Simulation summary

[binary-encounter-Bethe (BEB) theory on Hartree-Fock orbitals with an ωB97M-V threshold] gaseous SiH3CH2SiH2Me, name: 1,3-disilabutane (remark: not checked against measurements): total ionisation cross section σ_ion for 100 eV electrons = 12.9 Å², total ionisation cross section σ_ion for 200 eV electrons = 9.79 Å², total ionisation cross section σ_ion for 500 eV electrons = 5.54 Å², total ionisation cross section σ_ion for 1000 eV electrons = 3.31 Å²
[r²SCAN-D4/SMD//B3LYP-D4] aqueous cleavage of the Si-Si bond of SiF-Si at a corner of a ten-atom cage cut from silicon and capped with H, as on a (111) face (a cluster model of silicon) by F⁻, 3 further explicit waters, etchant at 1 mol/L, associative path (remark: this method missed its lab check; rough, as its top isn't a saddle; B3LYP-D4 and ωB97M-V disagree, so the saddle may be misplaced): activation free energy at 25 °C (largest rise from the reactants or any earlier minimum) = 78.5 kJ mol⁻¹, lg(k/s⁻¹) per bond from Eyring theory at 25 °C and c(etchant) = 1 mol/L = -1.0
[ωB97M-V//ωB97X-D3(BJ)] gaseous Al(SiCl3)Cl2, name: dichloro(trichlorosilyl)aluminium: Al-centred 3p character of the orbital holding the additional electron in the structurally relaxed anion = 37 %, Al-centred 3s character of the orbital holding the additional electron in the structurally relaxed anion = 26 %, Cl-centred 3p character of the orbital holding the additional electron in the structurally relaxed anion = 19 %, Si-centred 3s character of the orbital holding the additional electron in the structurally relaxed anion = 5 %, fraction of the relaxed anion's excess-electron orbital outside the occupied free-atom shells = 9 %, root-mean-square radius of the excess electron's orbital at the optimized anion geometry = 2.2 angstrom
[r²SCAN+rVV10] vacuum-separated HfO2 (100) slab containing 5 cation planes and constructed from the non-centrosymmetric orthorhombic structure (space group Pca2_1), polar axis c, bare (remark: not checked against measurements): average bond length in cation layer 1 from the surface (averaged over both surfaces) = 2.044 angstrom, average bond length in cation layer 2 from the surface (averaged over both surfaces) = 2.104 angstrom, average bond length in cation layer 3 from the surface (averaged over both surfaces) = 2.114 angstrom
[r2SCAN meta-GGA] Al (space group Fm-3m), B-O pair (interstitial B and interstitial O), 108-site supercell: B–O distance in the lowest-energy configuration found = 3.22 angstrom
[ωB97M-V/SMD//B3LYP-D4] second transition state in the aqueous cleavage of the Si-O bond of Si(OH)F2-OH by OH⁻, 3 further explicit waters, etchant at 1 mol/L, associative path; at this point: Si-O breaks and 2 H transfers: Wiberg index of the scissile Si–O bond to the leaving group = 0.26, q_IAO(central Si) = 1.98 e, leaving O atom charge (IAO) = -0.77 e
[harmonic transition-state theory on optB88-vdW//rev-vdW-DF2] PH(ad) → H(ad) + P(ad) on PtSi(011) (Si termination, b < a < c) (remark: the same calculation in rev-vdW-DF2 missed its lab check on barriers): log10 k_fwd (s⁻¹) at 200 °C = 7.0, log10 k_fwd (s⁻¹) at 300 °C = 8.0, log10 k_fwd (s⁻¹) at 400 °C = 8.8, log10 of the reverse reaction rate per site in s⁻¹ at unit coverages and 300 °C = 6.1
[RPBE//rev-vdW-DF2] the reaction Ru(Me-amd)* → Ru(CH3NC(CH3)NCH2)* + H* on Al-terminated RuAl(100), Me-amd: N,N'-dimethylacetamidinate (remark: the barrier may be too low, as DFT didn't follow the whole path): activation barrier relative to the adsorbed reactant = 0.68 eV
[r²SCAN on r²SCAN+rVV10 geometries] adsorbate-free Cu(111), intact adsorbed AlHMe2, coverage 1.14 per nm²: surface work function in the presence of the adsorbate = 4.69 eV
[PBEsol on r²SCAN+rVV10 geometries] N substituting for O at the 180° domain wall on (010) in ferroelectric orthorhombic (Pca2_1) Hf0.5Zr0.5O2, with the tetragonal pattern kept and the polar layers in register, cations ordered in planes that alternate along c, at -2% biaxial strain across the polar axis, charge -1, defect at (0.25, 0.75, 0.25) of the non-polar parent's cell, 3-fold O site, one defect per 53 Å² of wall (remark: not checked against measurements; the periodic cell distorts the wall's potential step; a lower state, in which the wall leaves or distant rows reverse, isn't counted; uncorrected for its images' field, which can attract the wall): E_bind (defect–wall, positive when attractive) = 0.434 eV
[DFT-LDA] trilayer MoS2–WS2–MoS2 stacked AbA–BcB–CaC from the bottom up, sites lettered from the bottom, anions in capitals, strained to a common lattice (remark: not checked against measurements): Ev vs. top-surface vacuum level = -5.497 eV, conduction band edge with respect to the vacuum level above the slab = -4.531 eV
[HSE06 on r²SCAN geometries] In-Ga-Zn oxide (amorphous, 1:1:4 metal atomic ratio), O atom (bonded to 2 In and 2 Zn; 3.02 Å from the defect) at interstitial H (charge +1; as a hydroxyl; nearest metals In at 2.5 Å, Zn at 2.5 Å, Zn at 2.5 Å, Zn at 2.7 Å and In at 2.8 Å) (remark: such values missed their lab check; a learned potential made the glass; includes a lasting rearrangement of the glass): C_Q(¹⁷O) = -2.71 MHz